First-principles data

Compound, Symmetry, Method, Lowest zone-centre optic mode frequency (negative when imaginary) [cm^-1]
Ca3Zn2Ga, P4/mmm, GGA-PBEsol, 85.55